Simulation summary

compound; space group; case; functional; remark; result
WMoS3Te; P3m1; neutral Mo-on-W antisite, 24-atom cell; optB88-vdW; -; "theoretical widest DOS gap near the Fermi level EF 0.255 eV; theoretical E_LUMO − E_HOMO 0.255 eV"
ordered Ge0.25Si0.75O2; Cmmm, orthorhombic; neutral O vacancy (V_{O}) (site 2 of 3), supercell size: 24 atoms, reference: pure elements; SevenNet-0 (machine-learned potential); -; energy of formation 5.6 eV
Pb2Ge2SSeTe2; Pmm2; -; rev-vdW-DF2; doubtful: it includes the strain energy of another functional's geometry; heat of formation -0.3 eV atom⁻¹
Ca3SSe2; P-6m2; (11-20) surface, 10.2 Å film; HSE06@PBE; -; theoretical minimum direct band gap 3.220 eV